HSEsol run on silver thallium gallium telluride Ag₃TlGa₂Te₆ in I-4 finished: electron effective mass = 0.07 electron masses
r²SCAN+D3(BJ) run on VS₂H in R3m, keeping the TaS₂H lattice finished: electron effective mass = 1.44 electron masses
r²SCAN+D3(BJ) run on SeO3 in Cmcm, at 1 GPa finished: electron effective mass = 0.62 electron masses
vdW-DF-C09 run on C5H5NO3S in P21/c, at 6 GPa finished: electron effective mass = 1.64 electron masses
rVV10 run on C10H6Tl2F4N4 in C2/m finished: electron effective mass = 2.15 electron masses
r²SCAN run on ordered Ga₀.₆Al₀.₄P₀.₈As₀.₂ in R3m, keeping the In₃Al₂P₄As lattice finished: electron effective mass = 0.08 electron masses
LDA run on lead hafnium sulfide PbHfS₃ in R3c, (0001) plane strained biaxially by -2.4%, remaining dimensions unchanged finished: electron effective mass = 0.35 electron masses
SG4 run on KBa2BiO5 in Immm, -1.5% biaxial strain in the (010) plane finished: electron effective mass = 0.75 electron masses
rSCAN run on CdGeO3 in R-3c, at 10 GPa finished: electron effective mass = 0.23 electron masses